[r²SCAN+rVV10] silanol-terminated SiO2 (α-cristobalite, (101) face) with 4.9 single ≡Si–OH sites per nm², O atom (in CH2O; bonded to C, and to Si of the surface) of reacted HCHO (turned into CH3O2 (with OH from the slab, on Si)), at a coverage of 0.61/nm² (remark: other products may be lower): O–C bond length = 1.41 Å, distance from adsorbate O to the bonded surface Si atom = 1.61 Å, height above the topmost non-hydrogen atom of the adsorbate-free surface = -0.3 Å
[r²SCAN] amorphous 1:1:2 indium-gallium-zinc oxide, In atom (with a share of the trapped electrons; neighbours O at 2.11, 2.21, 2.31 and 2.52 Å; nearest metal Ga at 2.56 Å; 3.98 Å from the defect) at interstitial H (charge -1; as a hydroxyl; nearest metals Ga at 2.5 Å, In at 2.7 Å, Ga at 2.8 Å, In at 3.0 Å and Zn at 3.1 Å) (remark: a learned potential made the glass; the structure isn't a minimum in HSE06; metals trap two of the electrons, and in HSE06 such forms are almost never as stable as charge +1; includes a lasting rearrangement of the glass): sphere-projected s population difference for the same atom (defective minus defect-free) = 0.20
[RPBE] Ni adatom on the Si-terminated NiSi(011) surface (MnP structure), most stable termination, unreconstructed (remark: the same calculation in r2SCAN missed its lab check on pure metals' adatoms): E_m∥, migration barrier in the [100] direction = 0.80 eV, activation energy Q for [100] diffusion, formation plus migration, at exact stoichiometry and 300 °C = 1.77 eV, migration energy barrier transverse to [100] = 0.59 eV, total activation energy of diffusion (E_form + E_mig), direction perpendicular to [100], stoichiometric crystal at 300 °C = 1.56 eV
[LAK on r²SCAN geometries] amorphous indium zinc oxide with an atomic In:Zn ratio of 1:1, O atom (bonded to 3 In and 2 Zn; to 2 In and 2 Zn without the defect; 3.39 Å from the defect) at an O vacancy holding one H (charge +1; as H on metal; the missing O was bonded to 2 In and 1 Zn; nearest metals In at 2.0 Å, Zn at 2.1 Å, In at 2.2 Å, In at 3.1 Å and Zn at 3.7 Å) (remark: such values missed their lab check; a learned potential made the glass; the sign means little, as η is near 1): ¹⁷O C_Q = 1.25 MHz
[r²SCAN] cubic ruthenium aluminide (Pm-3m), vacancy-mediated migration of silver, Ru-site substitutional–vacancy pair, vacancy also on the Ru site (remark: not checked against measurements): solute–vacancy binding enthalpy at 0 K (positive when the pair is bound) = 0.22 eV
[HSE06 on r²SCAN geometries] amorphous Ga-Zn oxide (Ga:Zn = 2:1), O atom (bonded to 2 Ga and 2 Zn at 1.96 to 2.13 Å), defect-free, quenched sample 2 (remark: such values missed their lab check; a learned potential made the glass): ¹⁷O C_Q = -3.03 MHz
[rev-vdW-DF2] CCHCHCHC adsorbed on the Ru(0001) surface: shortest C–Ru bond length between adsorbate and surface = 1.99 Å, largest C-C bond length inside the adsorbate = 1.43 Å, d_C–H of the adsorbed species = 1.09 Å
[HSE06] diamond cubic Si (Fd-3m), interstitial Mn, charge +1, spin 2, about C3v symmetry, nucleus: Si with 4 Si at 2.36 to 2.41 Å and 1 Mn at 2.73 Å, 2.73 Å from the atom with the most spin, mean of 3 alike: net spin within the atom's Voronoi cell = 0.019 electrons, PAW-sphere s spin population of the atom = 0.002 electrons, integrated p spin density inside the atomic PAW sphere = 0.009 electrons
[scalar-relativistic r²SCAN] aluminum–indium neutral-atom pair in isolation, most stable electronic state found, E = 0 for the dissociated atoms (remark: not checked against measurements): pair potential V(r) at r = 1.1 Å = 68.22 eV, pair potential V(r) at r = 1.2 Å = 44.74 eV, pair potential V(r) at r = 1.3 Å = 29.94 eV, pair potential V(r) at r = 1.4 Å = 20.26 eV, pair potential V(r) at r = 1.5 Å = 13.69 eV, pair potential V(r) at r = 1.6 Å = 9.102 eV
[CCSD(T)//PBE0-D3(BJ)] gas-phase reaction Ti(tBu)(NMe2)3 → TiH(NMe2)3 + Me2C=CH2 (remark: not checked against measurements): one-step enthalpic barrier at 298 K = 153.1 kJ/mol
[rev-vdW-DF2 on r²SCAN+rVV10 geometries] one Ir atom on free-standing pristine graphene (remark: not checked against measurements): penetration barrier through the sheet from the landing site = 6.61 eV
[r²SCAN+rVV10] a free-standing (110) film of 8 cation layers cut from tetragonal (P42/nmc) ZrO2, indexed on a 3.6 × 3.6 × 5.2 Å cell, with 2 H2O taken up on each face per 26 Å² cell (remark: not checked against measurements; sensitive to the arrangement of H): magnitude of the vacuum-level offset between the two faces = 0.00 eV, shift in bulk-based ionization potential from the bare-slab value (averaged over both surfaces) = -2.05 eV
[DD-PBE0 on HSE06 geometries] InGaZnO4 (P2/m), interstitial N, Ga and Zn ordered in rows, charge +1, spin 1, about Cs symmetry, nucleus: O with 1 Ga at 1.93 Å and 3 In at 2.19 to 2.23 Å, 2.66 Å from the atom with the most spin (remark: this charge is never the stable one): isotropic part of the ¹⁷O hyperfine tensor = -5.90 MHz, axial component of the ¹⁷O hyperfine tensor, (A∥ − A_iso)/2 = 1.67 MHz, ¹⁷O NQCC = 1.07 MHz, net spin within the atom's Voronoi cell = 0.035 electrons
[optB88-vdW//rev-vdW-DF2] acetylacetonate ligand transfer to the Al/Ni-terminated NiAl(110) surface (Al(C2H5)(acac)* → Al(C2H5)* + acac*), acac: acetylacetonate (remark: the same calculation in rev-vdW-DF2 missed its lab check): activation energy (E_a) relative to the adsorbed reactant state = 1.11 eV
[HSE06] amorphous 5:1:6 indium-gallium-zinc oxide, O vacancy holding one H (charge 0; as H on metal; the missing O was bonded to 2 In and 2 Zn; nearest metals In at 1.8 Å, In at 2.0 Å, In at 2.5 Å, Zn at 2.5 Å and Zn at 2.8 Å) (remark: not checked against measurements; a learned potential made the glass; it may ionize in a larger cell): energy measured from the midpoint of the two neighbouring charge states' energies (never thermodynamically stable if positive) = 0.95 eV
[optB88-vdW//r²SCAN+rVV10] clean TiN(100), reaction Ru(EtCp)(dmpd) → Ru(EtCp)* + dmpd* (Ru(EtCp)(dmpd) = (2,4-dimethylpentadienyl)(ethylcyclopentadienyl)ruthenium) at a full inhibitor layer of butanal (bound by butanal → C4H7O* + ½ H2; 5.6 per nm²), surface cell area 1.78 nm² (remark: not checked against measurements; a surface atom is drawn up, over an unknown barrier; from a constrained structure, not a true saddle; the inhibitors move aside, over an unknown barrier): TS energy relative to separated reactants = 6.69 eV, E_TS − E_IS, with the adsorbed state as initial state (IS) = 7.55 eV, shift of the transition-state energy by the inhibitor, inhibited less uninhibited surface, each at its best site = 6.71 eV
[PBE0-D3(BJ)/SMD//B3LYP-D4 with 12 explicit outer waters] the aqueous half-reaction [MoO3(OH)]⁻ + 2 H2O + e⁻ ⇌ [MoO(OH)5]²⁻ (remark: the method's mean absolute error on like measurements is 0.19 V): standard potential E° vs. SHE = -1.07 V
[rev-vdW-DF2//r²SCAN+rVV10] WCl5 adsorbed on hydroxylated wurtzite ZnO(10-10), with 3.0 terminal OH, 3.0 bridging OH and 3.0 H2O per nm², coverage 0.75 per nm², intact (remark: not checked against measurements; a bond of the surface opens): adsorption energy E_ads (negative = exothermic) = -2.54 eV
[ωB97M-V/SMD//B3LYP-D4] the third transition state in the aqueous cleavage of the Ge-O bond of Ge(OH)3-OGe(OH)3 (a cluster model of GeO2) by HF2⁻ with NH4⁺, 3 further explicit waters, etchant at 1 mol/L, its parts already together, associative path; at this point: Ge-O breaks: Ge(central)–O(leaving) Wiberg index = 0.09, IAO charge on the central Ge atom = 1.83 e, IAO-derived partial atomic charge on the O being displaced = -0.85 e
[r²SCAN+rVV10] amorphous Al2O3 with 7.2 OH/nm², inhibitor layer of 1,2,4-triazole (bound by triazole + OH* → C2H2N3* + H2O), supercell area 1.11 nm², surface density 0.9 molecules per nm² (remark: one patch of a glass that a learned potential made; sensitive to the site; some protons have moved; the slab has a lower form): mean N–Al bond distance between adsorbate and surface = 1.96 Å, mean Bader charge summed over the atoms of a molecule's largest adsorbed fragment = -0.04 e, dipole moment change per cell with respect to the uninhibited surface (positive end outward = positive) = 0.14 e Å
[rev-vdW-DF2] dissociation of adsorbed CH4 into adsorbed CH3 and H on the Al/Co-terminated CoAl(110) surface (remark: not checked against measurements): reaction energy E_rxn, non-interacting separate adsorbates = -0.46 eV
[CCSD(T)//ωB97X-D3(BJ)] the gas-phase dissociative electron attachment e⁻ + SiI(OMe) → SiI⁻ + OCH3 (remark: not checked against measurements): 0 K thermochemical threshold energy = 3.16 eV
[r²SCAN] amorphous indium gallium oxide with an atomic In:Ga ratio of 1:1, O atom (neighbours In at 2.09 Å (which has 5 O), In at 2.09 Å (5 O), In at 2.15 Å (6 O); 2.42 Å from the defect) at an O vacancy (charge +2; the missing O was bonded to 3 In and 1 Ga; nearest metals Ga at 2.0 Å, In at 2.3 Å, In at 2.5 Å, In at 2.7 Å and In at 3.3 Å) (remark: not checked against measurements; a learned potential made the glass; without the cell's charged background, about 0.2 eV higher per unit of positive charge; with the core hole its sign may differ): initial-state ΔBE(O 1s) vs. the O mean in the defect-free film = 0.08 eV, O 1s binding energy shift in the initial-state approximation, relative to the same atom without the defect = 0.58 eV
[r²SCAN+rVV10] free-standing HfO2(111) (cubic P-43m parent phase, thickness of 8 cation layers), symmetry-restricted, without adsorbates (remark: not checked against measurements; keeps its phase only while its symmetry is held): mean metal–ligand bond distance ⟨d⟩ in metal layer 7 numbered from the termination with the higher vacuum level = 2.163 Å, mean metal–ligand bond distance ⟨d⟩ in metal layer 8 numbered from the termination with the higher vacuum level = 2.170 Å